Computed values

| Formula | Case | Method | Remark | Result |
|---|---|---|---|---|
| amorphous InGaZnO_x (In/Ga/Zn molar ratio 2/3/1) | O atom (neighbours Zn at 1.97 Å (which has 5 O), Ga at 1.98 Å (5 O), In at 2.24 Å (5 O), In at 2.41 Å (5 O)), defect-free, quenched sample 4, 1 eV broadening, energy scale calibrated to ZnO's measured peak | r2SCAN with half a core hole | not checked against measurements; a learned potential made the glass | peak cross-section of the O K-edge absorption (1st of 4 peaks) 1.01 Mb; peak cross-section of the O K-edge absorption (2nd of 4 peaks) 0.95 Mb; peak cross-section of the O K-edge absorption (3rd of 4 peaks) 0.84 Mb; peak cross-section of the O K-edge absorption (4th of 4 peaks) 0.54 Mb |
| amorphous Ga-Zn oxide (Ga:Zn = 5:1) | O atom (neighbours Ga at 1.84 Å (which has 4 O), Ga at 1.87 Å (4 O), Ga at 1.88 Å (5 O); 1.93 Å from the defect) at an O vacancy (charge +2; the missing O was bonded to 3 Ga; nearest metals Ga at 2.0 Å, Ga at 2.1 Å, Ga at 2.7 Å, Ga at 2.9 Å and Ga at 3.3 Å), 1 eV broadening, energy scale calibrated to ZnO's measured peak | r2SCAN with half a core hole | not checked against measurements; a learned potential made the glass; includes a lasting rearrangement of the glass | peak cross-section of the O K-edge absorption (1st of 2 peaks) 1.33 Mb; peak cross-section of the O K-edge absorption (2nd of 2 peaks) 1.42 Mb |
| amorphous InGaZnO4 (cooled at 3 K/ps) | O atom (of a hydroxyl; neighbours Zn at 2.01 Å (which has 4 O), Zn at 2.03 Å (4 O), In at 2.19 Å (6 O); H at 1.004 Å; 1.0 Å from the defect) at interstitial H (charge +1; as a hydroxyl; nearest metals Zn at 2.4 Å, Zn at 2.4 Å, In at 2.6 Å, Zn at 2.7 Å and In at 2.9 Å), 1 eV broadening, energy scale calibrated to ZnO's measured peak | r2SCAN with half a core hole | not checked against measurements; a learned potential made the glass | peak cross-section of the O K-edge absorption (the only peak) 1.55 Mb |
| amorphous gallium zinc oxide with an atomic Ga:Zn ratio of 1:2 | O atom (of a hydroxyl; neighbours Zn at 2.03 Å (which has 4 O), Zn at 2.12 Å (4 O), Zn at 2.13 Å (4 O); H at 0.972 Å; 0.97 Å from the defect) at interstitial H (charge +1; as a hydroxyl; nearest metals Zn at 2.5 Å, Zn at 2.5 Å, Zn at 2.5 Å, Zn at 2.9 Å and Ga at 2.9 Å), 1 eV broadening, energy scale calibrated to ZnO's measured peak | r2SCAN with a full core hole | not checked against measurements; a learned potential made the glass | peak cross-section of the O K-edge absorption (1st of 3 peaks) 1.35 Mb; peak cross-section of the O K-edge absorption (2nd of 3 peaks) 1.19 Mb; peak cross-section of the O K-edge absorption (3rd of 3 peaks) 0.44 Mb |
| amorphous InGaZnO_x (In/Ga/Zn molar ratio 1/3/2) | O atom (neighbours Zn at 1.92 Å (which has 4 O), Zn at 1.93 Å (4 O), In at 2.05 Å (6 O)), defect-free, quenched sample 6, 1 eV broadening, energy scale calibrated to ZnO's measured peak | r2SCAN with a full core hole | not checked against measurements; a learned potential made the glass | peak cross-section of the O K-edge absorption (1st of 4 peaks) 0.98 Mb; peak cross-section of the O K-edge absorption (2nd of 4 peaks) 0.80 Mb; peak cross-section of the O K-edge absorption (3rd of 4 peaks) 0.70 Mb; peak cross-section of the O K-edge absorption (4th of 4 peaks) 0.60 Mb |
| amorphous indium zinc oxide with an atomic In:Zn ratio of 5:1 | O atom (of a hydroxyl; neighbours Zn at 2.04 Å (which has 4 O), In at 2.20 Å (6 O), Zn at 2.25 Å (4 O); H at 0.965 Å; 0.97 Å from the defect) at interstitial H (charge +1; as a hydroxyl; nearest metals Zn at 2.6 Å, In at 2.7 Å, Zn at 2.8 Å, In at 2.9 Å and In at 3.2 Å), 1 eV broadening, energy scale calibrated to ZnO's measured peak | r2SCAN with half a core hole | not checked against measurements; a learned potential made the glass | peak cross-section of the O K-edge absorption (1st of 3 peaks) 1.40 Mb; peak cross-section of the O K-edge absorption (2nd of 3 peaks) 1.12 Mb; peak cross-section of the O K-edge absorption (3rd of 3 peaks) 0.50 Mb |
| amorphous InGaZnO_x (In/Ga/Zn molar ratio 3/1/1) | O atom (neighbours In at 2.05 Å (which has 6 O), In at 2.05 Å (6 O), In at 2.11 Å (6 O)), defect-free, quenched sample 7, 1 eV broadening, energy scale calibrated to ZnO's measured peak | LAK with a full core hole on r2SCAN geometries | not checked against measurements; a learned potential made the glass | peak cross-section of the O K-edge absorption (1st of 2 peaks) 0.98 Mb; peak cross-section of the O K-edge absorption (2nd of 2 peaks) 0.75 Mb |
| amorphous InGaZnO_x (In/Ga/Zn molar ratio 1/1/2) | O atom (neighbours Zn at 1.89 Å (which has 4 O), Ga at 1.92 Å (4 O), Ga at 1.95 Å (4 O), Zn at 2.09 Å (4 O)), defect-free, quenched sample 6, 1 eV broadening, energy scale calibrated to ZnO's measured peak | r2SCAN with half a core hole | not checked against measurements; a learned potential made the glass | peak cross-section of the O K-edge absorption (1st of 2 peaks) 1.25 Mb; peak cross-section of the O K-edge absorption (2nd of 2 peaks) 1.18 Mb |